1. α-cristobalite SiO2(101) with a single-silanol density of 4.9 nm⁻², band of the Si-O stretch of OH bonded to Si (mixed with the bend of OH bonded to Si; motion of the slab's own bonds; the higher in wavenumber of 2 such; one mode per cell) at the reacting site after the step O-SiMe3* + MoO2Cl2 → O-MoO2Cl* + SiMe3Cl (earlier: SiMe3(NMe2) binds at O-H and loses NMe2 as HNMe2), lateral cell size 1.6 nm²: r²SCAN+rVV10 (remark: such values missed their lab check in r2SCAN+rVV10; the product may have lower forms) harmonic frequency ω 987 cm⁻¹
2. surface reaction CH3CH(CH3)OH_ads → CH3CH(CH2)OH_ads + H_ads on Ir(111) with 7.8 × 10¹⁴ cm⁻² of preadsorbed CO, simulation cell of 1.03 nm² in the surface plane: harmonic transition-state theory on r²SCAN+rVV10//rev-vdW-DF2 (remark: the same calculation in rev-vdW-DF2 missed its lab check on clean surfaces' barriers; the layer rearranges into a higher form than its reference, and a lower one may exist; may be too fast, as any rise to the separated fragments isn't counted) log₁₀ of the forward rate constant k_f (s⁻¹) at 200 °C 3.3, log₁₀ of the forward rate constant k_f (s⁻¹) at 300 °C 4.9, log₁₀ of the forward rate constant k_f (s⁻¹) at 400 °C 6.0, base-10 logarithm of the reaction probability per incident gas molecule at 300 °C, if not blocked by the layer -6.3